Simulation summary

At the r²SCAN+rVV10 level, Ba2Mg4AgAuSi2 (Amm2) shows a density of states within about 0.4 eV of the Fermi level of 0.407 states/eV per atom.
At the DFT-PBEsol level, SnMo$_2$V$_3$ (Cmmm, No. 65) shows a density of states within about 0.4 eV of the Fermi level of 0.914 states/eV per atom and an energy of mixing from Mo5Sn and V5Sn in the Cmmm structure of -102.4 meV/atom.
According to hybrid DFT (HSE06), a Zr dopant on a La site (next to 4 Al and 4 Mg) in Al$_2$La$_3$Mg (P$\bar{3}$m1, No. 164) (substitution level 1/18) has a density of states within about 0.4 eV of the Fermi level of 0.518 states/eV per atom.
At the hybrid DFT (HSE06) level, a Se dopant on a N site (site 6 of 6) in NbZr$_4$HfN$_6$ (P3m1, No. 156) (substitution level 1/18) shows a density of states within about 0.4 eV of the Fermi level of 0.272 states/eV per atom.